compound & symmetry & system & method & result \\
\hline
perovskite YTiO$_{3}$ & - & $\mathrm{Sc_{Y}}$, 1 in 8 & r2SCAN0 & calculated electronic gap between occupied and empty levels 3.341 eV; net spin magnetisation per cell 8 μ_B; highest spin moment of any atom 0.749 μ_B \\
H6Cu3NiO6Cl2 & R-3m & neutral O vacancy, 36-atom cell & r2SCAN50 & calculated electronic gap between occupied and empty levels 3.996 eV; net spin magnetisation per cell 8 μ_B; highest spin moment of any atom 1.836 μ_B \\
chalcopyrite CdSnAs2 & I-42d & In substituting for Cd, 1 in 8 & HSE06 & calculated electronic gap between occupied and empty levels 0.000 eV \\
HgZn$_{5}$Te$_{6}$ & #115 & $\mathrm{Zn_{i}}$ (q = 0), 24-atom cell & HSE06 & calculated electronic gap between occupied and empty levels 0.190 eV \\
pilsenite (Bi4Te3) & R-3m & Sr substituting for Bi (6-fold site), 1 in 16 & vdW-DF-cx & calculated electronic gap between occupied and empty levels 0.000 eV \\
C40 CrSi$_{2}$ & - & $\mathrm{Co_{Si}}$, 1 in 18 & TM & calculated electronic gap between occupied and empty levels 0.000 eV \\
two-layer pseudowollastonite (CaSiO$_{3}$) & - & $\mathrm{Bi_{Si}}$ (site 1 of 2), 1 in 6 & evGW0@r2SCAN & calculated electronic gap between occupied and empty levels 3.676 eV \\
scheelite-type BaMoO4 & I41/a & Mn substituting for Mo, 1 in 4 & evGW@r2SCAN & calculated electronic gap between occupied and empty levels 3.383 eV \\